First-principles data

Ti5Cu3 (space group Im-3m); HSE (remark: doubtful: it includes the strain energy of another functional's geometry); E_form 0.15 eV atom⁻¹
Sr2NiAl2Ga (space group P-6m2); HSE (remark: doubtful: it includes the strain energy of another functional's geometry); E_form -0.25 eV atom⁻¹
VZn3 (space group Pm-3m); vdW-DF-cx (remark: doubtful: it includes the strain energy of another functional's geometry); E_form -0.09 eV atom⁻¹
Sr2AuSb (space group Fm-3m); LDA; E_form -0.95 eV atom⁻¹